La2NiS (space group Cmcm, No. 63)
functional: r²SCAN
N(E_F): 0.73 per eV per atom